First-principles data

## gaseous WCl4(OiPr)2⁻, doublet, anion of: tetrachlorodiisopropoxotungsten
ωB97X-D3(BJ) results
maximum Hirshfeld spin population ρ_s(Cl): 0.07
Hirshfeld spin population on each isopropoxo ligand: -0.01